Calculated properties

| Formula | Symmetry | Case | Method | Remark | Result |
|---|---|---|---|---|---|
| aqueous etch step in which HF and H3O⁺ together break the Si-O bond of the Al-silicate cluster Si(OH)3-OAl(OH)2(H2O) | - | 3 additional explicit water molecules, 1 M preassociated etchant, associative pathway | r2SCAN-D4/SMD//B3LYP-D4 | this method missed its lab check; includes the metal's uptake of water; the metal may hold too few waters; forms with a further bridge, which can be much lower, were left out | Gibbs free energy of association of the separated reactants into the reactant complex at 25 °C -67.8 kJ/mol; Gibbs energy of activation Δ‡G for TS1 measured from the isolated reactants (formation of the Si-F bond, 25 °C) -17.0 kJ/mol; relative Gibbs energy of intermediate 1 (adduct, 25 °C, separated reactants = 0) -27.2 kJ/mol; free energy of the second transition state (2 hydrogen transfers) with respect to the isolated reactants at 25 °C -21.3 kJ/mol; Gibbs free energy of the second intermediate (adduct) relative to the separated reactants at 25 °C -44.8 kJ/mol; ΔG‡ for Si-O bond cleavage via TS3 measured from the separated reactants at 25 °C -20.5 kJ/mol |
| pristine In0.5Ga0.5As(110) | - | Si atom (bonded to N and 3 C) of intact adsorbed SiMe3(NMe2), adsorbed at a surface density of 0.69 × 10¹⁴ per cm² | HSE06 ΔSCF on r2SCAN+rVV10 geometries | not checked against measurements; the alloy is an ordered stand-in | binding-energy shift ΔE_B of the Si 2p3/2 level from that of Si bound to N and 3 C in gaseous (CH3)3SiN(CH3)2 0.20 eV |
| SiH(CH3)3 on O/Ru(0001) at an O precoverage of 9.8 atoms/nm² | - | surface cell area 1.02 nm² | rev-vdW-DF2 | - | q_Bader(ads) 0.27 e; adsorbate-induced work function change -1.17 eV; harmonic ν_max of the adsorbate 3037 cm-1 |
| diamond(111), with one H on each top C atom, after adsorbing 1.1 O per nm² | - | removal of one surface atom as CO(g), 0.88 nm² surface cell | r2SCAN+rVV10 | not checked against measurements; an upper bound | E_rem, lowest value among the sites found, any ligands sourced from the surface 4.93 eV |
| amorphous 5:1:6 indium-gallium-zinc oxide | - | metal with a share of the trapped electrons at an O vacancy (charge 0) | LAK on r2SCAN geometries | such values missed their lab check; a learned potential made the glass; some sites may ionize in a larger cell; some sites include a lasting rearrangement of the glass | average absolute value of e²qQ/h (C_Q) for ⁶⁷Zn at 9 such sites occupied by zinc 15.6 MHz; smallest magnitude of C_Q = e²qQ/h for ⁶⁷Zn among 9 sites where the species is Zn 6.6 MHz; maximum absolute nuclear quadrupole coupling constant C_Q of zinc-67 among 9 sites where that atom is zinc 20.5 MHz; 1σ spread in the magnitude of C_Q(⁶⁷Zn) across 9 Zn sites 5.3 MHz; absolute ⁷¹Ga C_Q (mean of 7 sites where that metal is Ga) 14.8 MHz; ⁷¹Ga nuclear quadrupole coupling constant C_Q (smallest absolute value, 7 sites with Ga in that position) 9.6 MHz |
| monoclinic HfO2 | - | hafnium–oxygen divacancy, O site with 3 Hf ligands, mean bond length 2.08 Å, net spin moment 0 μB when the charge is -2 and 1 μB when it is -3, metastable geometry at charge -3 | HISS + one-dimensional multiphonon theory with HSE06 coupling | such values missed their lab check badly, and real capture can be far faster | direct NMP electron capture cross section, 300 K, charge state -2 5.9e-21 cm² |
| a single Cr adatom at a close-packed step of Cu(100) | - | - | transition-state theory on PBEsol with r2SCAN+rVV10's prefactor | the same calculation in r2SCAN+rVV10 missed its lab check on barriers; the prefactor is assumed, and may be tenfold off | step-edge exchange rate per path for adatom descent at 25 °C 340 s⁻¹; step-edge exchange rate per path for adatom descent at 100 °C 34000 s⁻¹; step-edge exchange rate per path for adatom descent at 250 °C 6.6e+06 s⁻¹; step-edge exchange rate per path for adatom descent at 400 °C 1.2e+08 s⁻¹ |
| vacant O site near the boundary between non-crystalline SiO2 and non-crystalline InGaZnO4 (model 2) | - | distance from interface 1 into the amorphous SiO2: 0.4 Å | r2SCAN | one site in one model; includes a wider rearrangement of the stack; an unsure charge correction; the same calculation in HSE06 missed its lab check | (+2/0) charge transition level above the a-InGaZnO4 VBM 0.76 eV |
| cubic ordered Mg0.75Cd0.25Te | P-43m, cubic | cobalt on the magnesium site, atomically ordered alloy | DD-RSH-CAM | - | nearest-neighbour distance d_NN of Co (neighbour: Te), charge 0 2.73 angstrom; off-center displacement of Co (charge state 0) 0.01 angstrom |
| gallium zinc oxide (amorphous, 2 Ga per 1 Zn) | - | Zn atom (bonded to 4 O; to 5 O without the defect; 3.17 Å from the defect) at interstitial H (charge +1; as a hydroxyl; nearest metals Zn at 2.4 Å, Ga at 2.4 Å, Ga at 2.5 Å, Zn at 2.6 Å and Ga at 2.7 Å) | r2SCAN | such values missed their lab check; a learned potential made the glass | zinc-67 quadrupolar coupling C_Q 20.3 MHz; quadrupolar asymmetry parameter η_Q 0.66 |
| interstitial chlorine near the Si4O5N2/Si(001) heterointerface | - | 0.1 Å inside the Si at interface 2, bonds to 1 Si in the +1 charge state and to 1 Si in the -1 charge state, Fermi level at Si VBM, against molecular Cl2 | r2SCAN | one site in one model; includes a wider rearrangement of the stack; not checked against measurements | formation energy (q = +1) -0.35 eV |
| tetragonal O4SiZr | I41/amd, tetragonal | yttrium on the zirconium site, charge +1, spin 1, about C1 symmetry, nucleus: O with 1 Si at 1.60 Å, 1 Zr at 2.17 Å and 1 Y at 2.34 Å, 3.15 Å from the atom with the most spin | HSE06 | - | smallest-magnitude principal value of the ¹⁷O hyperfine tensor 4.15 MHz; ¹⁷O A-tensor eigenvalue of intermediate magnitude 4.29 MHz; largest-magnitude principal value of the ¹⁷O hyperfine tensor -13.9 MHz; core correction A_1c to the ¹⁷O Fermi-contact hyperfine coupling 4.99 MHz |
| otherwise hydrogen-covered silicon (001)-(2×1) surface | - | reaction SbCl3(g) → SbCl2* + Cl* (dissociative adsorption) at neighbouring atoms of two dimers in one row (bare Si and bare Si), 2.36 nm² surface cell | rev-vdW-DF2//r2SCAN+rVV10 | not checked against measurements | reaction energy relative to the separated reactants -2.94 eV |
| prereaction complex for gas-phase formation of Ni(NH2)2Cl2 from NiCl2 and N2H4 by oxidative addition (OA) | - | triplet multiplicity | ωB97M-V//ωB97X-D3(BJ) | not checked against measurements | ΔH(298 K) relative to separated reactants -132.1 kJ/mol |
| beta-Ga2O3 | C2/m | Si on Ga's site next to Zn on Ga's site, charge 0, at a 4-fold site of Ga, C1 symmetry, local vibrational mode: the 2nd highest of 4, mainly a stretch of O-Si | r2SCAN | - | fractional contribution to the kinetic energy of the mode from one oxygen atom located 1.65 Å from the defect silicon 0.41; fraction of the mode's kinetic energy localized on the defect's Si atom 0.35; fractional contribution to the kinetic energy of the mode from one oxygen atom located 1.67 Å from the defect silicon 0.08 |
| cubic AsIn | F-43m, cubic | zinc at an interstitial site, N_defect = 1e20 cm^-3, charge state +2, free-carrier scattering omitted | PBEsol (partly with r2SCAN force constants) + T-matrix and Boltzmann transport | the same calculation in r2SCAN missed its lab check on dopants that give free carriers; the defect's scattering is probably a little low; the host's gap nearly or wholly closes in this functional | κ_lat at room temperature with defect-induced IFC changes alone (defect mass set to zero) 13.7 W/(m K) |